| Crystal | Symmetry | Case | Functional | Remark | Result |
|---|---|---|---|---|---|
| CsClF₆ | R3̄ | - | DFT-PBEsol | without LO-TO splitting | top zone-centre optical mode 589 1/cm |
| PdAu₂Sn₄ | R3̄m | - | DFT-HSE06 | - | enthalpy of formation -0.2 eV/atom |
| Fe₇Ga | Fm3̄m | - | DFT-r2SCAN | - | N(E) within ~0.2 eV of EF 0.613 states/eV per atom; spin polarization P close to the Fermi level -61.50 %; largest atomic spin magnetic moment 2.968 Bohr magnetons |
| In₂GaAsSb₂ | P3m1 | biaxially strained by -0.75% in the (0001) plane | HSEsol | - | calculated band-gap energy 0.0 eV |
| hexagonal Mn₃Ge | - | - | DFT-r2SCAN | - | lowest optical phonon frequency at Γ (imaginary shown as negative) 115.3 1/cm |
| MgCuGa | P6̄2m | - | DFT-HSE06 | - | lowest optical phonon frequency at Γ (imaginary shown as negative) 82.35 1/cm |
| PtAg₅ | P6̄m2 | - | DFT-r2SCAN | - | ρλ along the c-axis 16.61 10⁻¹⁶ Ω m²; structural energy difference relative to the P6̄2m form -5.53 meV/atom |
| Ba₂SnS₄ | Ama2 | - | r2SCAN+D3(BJ) | without LO-TO splitting | top zone-centre optical mode 351 1/cm |